r2SCAN+rVV10 gives a top Hf atom (originally bonded to 6 F; already out on the surface, 6.3 Å from its lattice site) carrying 1 OCH3 (the surface has 1 F fewer) on fluorinated m-HfO$_{2}$($\bar{1}$11), F areal density 18.3 × 10¹⁴ cm⁻² (on a reconstructed surface, cell area 1.31 nm²) (remark: includes a rearrangement of the surface; the surface has many rebuilt forms, and lower ones may exist; the surface is metastable, as it has a lower form) a Bader charge of the Hf atom of 2.84 e, a total Bader charge of the ligands of -0.62 e, an outward displacement of the Hf atom of -1.28 Å, a length of the Hf atom's shortest bond to the surface of 2.08 Å and a number of the Hf atom's remaining bonds to the surface of 3.